Computed values

Calculations on Sn randomly substituted for W in W (Im-3m, No. 229) (3.0 defects per 100 lattice sites, static lattice, directionally averaged) with r2SCAN + Kubo-Greenwood on PBEsol geometries (remark: spin-orbit coupling, which is left out, would probably raise it) yield a residual (zero-temperature) resistivity of 32.0 μΩ·cm and a concentration-normalised residual resistivity of the defects of 11 μΩ cm per % of sites. Calculations on Sb randomly substituted for Ru in Ru (P6_3/mmc, No. 194) (3.1 defects per 100 lattice sites, static lattice, directionally averaged) with r2SCAN + Kubo-Greenwood on PBEsol geometries yield a residual (zero-temperature) resistivity of 26.6 μΩ·cm and a concentration-normalised residual resistivity of the defects of 8.5 μΩ cm per % of sites. With LDA + Kubo-Greenwood on PBEsol geometries, we obtain for Ni randomly substituted for Al in Al (Fm-3m, No. 225) (2.9 defects per 100 lattice sites, static lattice, directionally averaged) a residual (zero-temperature) resistivity of 4.3 μΩ·cm and a concentration-normalised residual resistivity of the defects of 1.5 μΩ cm per % of sites. With LDA + Kubo-Greenwood on PBEsol geometries, we obtain for Zn randomly substituted for Cu in Cu (Fm-3m, No. 225) (12.0 defects per 100 lattice sites, static lattice, directionally averaged) a residual (zero-temperature) resistivity of 1.9 μΩ·cm and a concentration-normalised residual resistivity of the defects of 0.16 μΩ cm per % of sites.